Simulation summary

optB88-vdW//PBE0-D3(BJ) predicts that the gas-phase reaction Co(acac)2 → Co(CH3C(O)CHCO)(acac) + CH3 (acac: acetylacetonate) (remark: not checked against measurements; a ground state's spin is unsure) has a reaction enthalpy at 298 K of 268.8 kJ/mol.
ωB97M-V//ωB97X-D3(BJ) gives the ligand redistribution PtCl₂(CO)₂(g) + SiH₂Cl₂(g) → PtHCl(CO)₂(g) + SiHCl₃(g) (remark: not checked against measurements) a reaction enthalpy at 298 K of -76.6 kJ/mol, a Gibbs energy of reaction at 100 °C and 1 bar of -80.1 kJ/mol, a Gibbs energy of reaction at 200 °C and 1 bar of -81.1 kJ/mol, a Gibbs energy of reaction at 300 °C and 1 bar of -82.2 kJ/mol and a Gibbs energy of reaction at 400 °C and 1 bar of -83.3 kJ/mol.
PBE0-D3(BJ)//ωB97X-D3(BJ) gives the silyl-transfer reaction MoO₂Cl₂ + SiH₂Cl₂ → MoO₂(SiHCl₂)Cl + HCl in the gas phase (remark: not checked against measurements; a species has a lower, rearranged form) a reaction enthalpy at 298 K of 108.4 kJ/mol.
ωB97M(2)//PBE0-D3(BJ) predicts that the gas-phase reaction W(OMe)6 + NH3 → W(NH2)(OMe)5 + MeOH (remark: not checked against measurements) has a reaction enthalpy at 298 K of 50.7 kJ/mol.